WSe2, sheet; LDA; direction-averaged hole mass mh (harmonic mean) 0.446 m_e; average in-plane Young's modulus Y2D 130.2 N/m
Pb2TiMnO6 [Fm-3m, #225]; PBE (remark: not the ground state); direction-averaged hole mass mh (harmonic mean) 0.377 m_e; maximum local spin moment 2.668 μB